amorphous InGaZnO4 capped with amorphous SiO2 (model no. 2), added Mg atom (bonded to 4 O at 1.93 to 2.02 Å; 4.1 Å into the amorphous InGaZnO4 from the interface) at Mg on Ga's site with added H (charge 0; 3.3 Å into the amorphous InGaZnO4 from the interface) in a stack; HSE06 ΔSCF (remark: atoms' shifts narrowly missed their lab check; one small model of the interface); Mg 2p photoelectron binding energy E_b (from the a-InGaZnO4 valence-band top, scale anchored to one experimental line) 47.11 eV